First-principles data

HgSn₂Br₆ (C2/m, No. 12) by r²SCAN+rVV10 => static dielectric constant ε_0 37.7
Li₂TlSb (Fm3̄m, No. 225) by HSE06 hybrid DFT => static dielectric constant ε_0 130.6
inverse perovskite Lu₃InN by r2SCAN meta-GGA => electron-phonon resistivity at 300 K 22.9 μΩ·cm
CsInGeTe4 (C2) by r²SCAN+rVV10 => average volume per atom 39.9 A^3/atom
BiInSe₂S (R3m, No. 160) by r²SCAN with spin-orbit coupling => coefficient of the k-linear term in the valence-band-edge spin splitting calculated with r2SCAN 1.00 eV Å, valley splitting energy at the top of the valence band with the r2SCAN meta-GGA 0.000 meV
PbLaGaS₄ (P2₁, No. 4) by HSE06 hybrid DFT => calculated minimum vertical gap between the valence and conduction bands 3.34 eV, calculated E_g^SOC 2.80 eV
ThPo (P-6m2) by r²SCAN+rVV10 => average volume per atom 33.4 A^3/atom
LaCu₂Si₂ (I4/mmm, No. 139) by r²SCAN+rVV10 => mass per unit volume 6.34 g/cm^3, formation energy with respect to competing phases -60 meV/atom, atomization energy per atom 5.05 eV atom⁻¹, DOS(E_F) 0.28 per eV per atom
1T-SnSeS, temperature: 600, doping: 20 by r²SCAN's bands with HSE06's correction to the gap (with spin-orbit coupling) => calculated CBM − VBM energy difference with spin-orbit interaction (negative for overlap) 1.50 eV
CaInN (Cmcm, No. 63) by r²SCAN+rVV10 => spin polarization P of the electric current (P < 0 for minority spin) 0.0 %, root mean square Fermi velocity 7.37 10⁵ m/s, smallest unscreened plasma frequency for any polarisation direction 0.70 eV, product of bulk resistivity and electron mean free path 122.1 10⁻¹⁶ Ω m², minimum ρλ over the transport axes 50.1 10⁻¹⁶ Ω m², resistivity scaling figure of merit ρ_0 × λ (worst axis) 465.9 10⁻¹⁶ Ω m²
PbZr(PO₄)₂ (I4̄m2, No. 119) by r2SCAN meta-GGA => bulk modulus K 143 GPa
ordered Sn₀.₅Ge₀.₅F₂ (C2, No. 5) by rev-vdW-DF2 => average volume per atom 17.0 A^3/atom
Li3AlP2 (P-4m2) by r²SCAN+rVV10 => formation enthalpy -0.60 eV atom⁻¹
Li₂SrSn₂Te₄ (R3̄m, No. 166) by r2SCAN meta-GGA => mass per unit volume 5.07 g/cm^3, atomization energy per atom 3.20 eV atom⁻¹
K₂PtAt₆ (I4/mmm, No. 139) by HSE06 hybrid DFT => calculated minimum vertical gap between the valence and conduction bands 0.32 eV
CaYPS (P4/mmm, No. 123) by HSE06 hybrid DFT => magnetic moment per atom 0.00 Bohr magnetons per atom